First-principles data

r2SCAN+rVV10 predicts that Mo₃SnS₈ (P-6m2) has an a of 3.279 angstrom, a lattice parameter c of 24.63 angstrom, a mass per unit volume of 4.802 g/cc and an average nearest-neighbour interatomic distance of 2.450 angstrom.

DFT (PBE) gives Ga6Al2NP7 (Pm) (+1.6% biaxial strain in the (100) plane, other dimensions held) an average nearest-neighbour interatomic distance of 2.298 angstrom, a minimum first-shell coordination distance d_min of P of 2.359 angstrom and a maximum first-shell bond length around phosphorus of 2.469 angstrom.

r2SCAN meta-GGA gives Eu₂Sc₂CAs₂ (P-6m2) a net magnetic moment μ of 2.0 μ_B/atom.

DFT (PBE) gives Li8SiGeO8 (Amm2) a volume per atom of 10 Å³/atom.

DFT-LDA predicts that NbPbS₂ (P6₃/mmc) has a GH of 29.64 GPa, a Young's modulus E in the Hill approximation of 79.79 GPa, a C11 of 168.5 GPa, a C12 of 53.22 GPa, a C13 of 29.61 GPa and a C33 of 216.4 GPa.

DFT (PBE) predicts that NbMoN2 (P63/mmc) has a density of states within about 0.2 eV of the Fermi energy of 0.312 states/eV per atom.

DFT (PBE) predicts that InB₃P₄ (P-43m) (+2.4% uniaxial strain along [111], other dimensions held) has a ΔE vs. the undeformed cell of 5.933 meV per atom and a uniaxial stress (+ tensile, − compressive) of 5.290 GPa.

DFT (PBE) gives Ag₂Pb (Fm-3m) a min. optical phonon freq. at Γ (imag. as negative) of 75.28 cm^-1.